DFT (PBEsol) predicts that Lu substituting for Y (14-fold site) in Y6NiIn2 (P-62m) (1 in 18) has a substitution energy of 0.01 eV.